DFT results

La$_3$SbTe$_2$ (Immm, no. 71) | r2SCAN+rVV10 | d$_{NN}$(La–Sb): 3.20 Å | d$_{NN}$(La–Te): 3.24 Å